First-principles data

crystal & space group & functional & orbital-resolved DOS at E$_{F}$ for Sr 4d (eV⁻¹ per Sr atom) & orbital-resolved DOS at E$_{F}$ for La 5d (eV⁻¹ per La atom) & orbital-resolved DOS at E$_{F}$ for La 4f (eV⁻¹ per La atom) & orbital-resolved DOS at E$_{F}$ for As 4s (eV⁻¹ per As atom) & orbital-resolved DOS at E$_{F}$ for As 4p (eV⁻¹ per As atom) \\
\hline
strontium lanthanum arsenide (SrLa$_{5}$As$_{6}$) & C2/m & r²SCAN+rVV10 & 0.21 & 0.16 & 0.12 & 0.002 & 0.84 \\